{"formula": "monoclinic ZrHf₃S₈", "sg": "P2/m, monoclinic", "xc": "HSE06 hybrid DFT", "average S-site bond length (3 nearest neighbors) [angstrom]": 2.535}
{"formula": "PtPdS4", "sg": "P21/c", "xc": "r2SCAN+rVV10", "average S-site bond length (3 nearest neighbors) [angstrom]": 2.248}